First-principles data

* K3Pt2O4 in #63: DFT-r2SCAN (remark: without LO-TO splitting) highest-frequency Γ mode without LO–TO splitting 601 cm-1